First-principles data

| crystal | space group | system | theory | remark | result | experiment |
|---|---|---|---|---|---|---|
| AgAu₂Ge | Amm2, no. 38 | in the unit cell of Au₂AgSn | optB86b-vdW | - | near-Fermi-level density of states (DOS, window half-width ≈ 0.2 eV) 0.371 states/eV per atom | - |
| AsO₂ | P4₂/mnm, no. 136 | - | DFT-r2SCAN | - | heat of formation -0.92 eV/atom | As2O4 (phase not stated): formation enthalpy = -734.8 kJ/mol (298 K) |
| AlIn₅As₆ | P-4m2, no. 115 | at a pressure of 6 GPa | DFT-PBEsol | - | atomic volume 25.0 Å³/atom | - |
| Ag₃Sb | Pm-3m, no. 221 | - | PET-MAD-S 1.6 (machine-learned potential) | - | B0 100 GPa | - |
| Al₃CuPt | P3m1, no. 156 | +2% (0001) biaxial strain, out-of-plane dimension fixed | AM05 | - | near-Fermi-level density of states (DOS, window half-width ≈ 0.2 eV) 0.191 states/eV per atom; energy relative to the unstrained structure 11.48 meV/atom; average in-plane normal stress (+ tensile, − compressive) 5.776 GPa | - |
| ZnCdSeTe | R3m, no. 160 | +1.6% biaxial strain parallel to (0001) | DFT-PBE | - | cell length a 4.438 Å; c-axis length 21.13 Å; theoretical density 5.312 g/cm^3; average nearest-neighbor distance 2.592 Å; minimum first-shell distance around Te 2.699 Å; maximum first-shell bond length around tellurium 2.849 Å | - |
| Co | Im-3m | - | MEAM (force field) | doubtful: the cell is unstable against strain in DFT | VRH shear modulus G 79.22 GPa; Hill-averaged Young's modulus 209.6 GPa; elastic modulus C11 240.7 GPa; elastic modulus C12 174.9 GPa; elastic modulus C44 140.7 GPa; Poisson's ratio from the Hill-averaged bulk and shear moduli 0.323 | Co (P63/mmc): shear modulus = 80 GPa (298 K); Co (hcp, P63/mmc): Young's modulus = 206 GPa; Co (α (hcp), P63/mmc): Poisson's ratio = 0.307 (298 K) |
| Pb₅S₃Te₂ | R-3m, no. 166 | +1.6% biaxial strain parallel to (0001) | MACE-MPA-0 (machine-learned potential) | - | atomic volume 30.8 Å³/atom | - |